Calculated properties

AlPt (space group P213, no. 198), same cell size and shape as MgPt by GGA-PBEsol => near-Fermi-level density of states (DOS, window half-width ≈ 0.2 eV) 0.211 states/eV per atom
Sn4Si4C5Ge3 (space group P3m1), at 1.5 GPa by LDA => atomic volume 16 Å³ per atom